Simulation summary

With rev-vdW-DF2//r2SCAN+rVV10, we obtain for TiBr4 adsorbed on amorphous SiO2 with 4.1×10¹⁴ OH/cm² (cell footprint 1.45 nm²) (remark: not checked against measurements; one patch of a glass that a learned potential made; the reference surface relaxed to a lower form; the slab has a lower form) an adsorption energy for molecular (undissociated) adsorption, negative if favourable of -0.59 eV.